First-principles data

compound, system, theory, remark, thermodynamic threshold energy at 0 K [eV]
H⁺ fragment ion production via e⁻ + WH3 → WH2 + H⁺ + 2e⁻ in the gas phase, -, ωB97M-V//ωB97X-D3(BJ), not checked against measurements, 16.38
the gas-phase dissociative ionization e⁻ + Ru(acac)3 → Ru(acac)2⁺ + acac + 2 e⁻, acac: acetylacetonato, ωB97M-V//ωB97X-D3(BJ), not checked against measurements, 9.74